DFT (PBEsol) predicts that trigonal ordered Ga0.75Al0.25As (space group P3m1) (+1.2% uniaxial strain parallel to [0001]) has a calculated smallest direct gap of 0.506 eV. Experiment gives Ga0.75Al0.25As (alloy, F-43m) a band gap of 1.81 eV (film, 300 K, direct, reflectivity). HSE06@PBE gives cubic Sr2HfSnO6 (strontium hafnium tin oxide) (space group Fm-3m) (under 3 GPa) a calculated smallest direct gap of 5.996 eV.